Calculated properties

compound  space group  system  functional  defect formation energy [eV]
Sn3SiGe4  #156  neutral Ge vacancy (V_{Ge}) (site 2 of 4), 32 atoms per supercell, pure elements as reference  DFT (PBE)  1.39